Computed values

Formula, Method, Remark, Minimum energy thermochemically required for the reaction at 0 K [eV]
the gas-phase dissociative ionization e⁻ + Ga(CH2tBu)Cl2 → GaCl2⁺ + CH2tBu + 2 e⁻, PBE0-D3(BJ)//ωB97X-D3(BJ), not checked against measurements, 11.22
the gas-phase dissociative ionization e⁻ + AlMe2(OEt) → AlMe(OEt)⁺ + CH3 + 2 e⁻, r2SCAN-D4//ωB97X-D3(BJ), not checked against measurements, 9.69
electron attachment to an isolated TiO(OH)2 molecule with dissociation into neutral TiO(OH) and the OH⁻ anion, r2SCAN-D4//ωB97X-D3(BJ), not checked against measurements, 3.71
fragmentation of a free BF molecule into atomic boron and the F⁻ anion upon electron capture, PBE0-D3(BJ)//ωB97X-D3(BJ), not checked against measurements, 4.45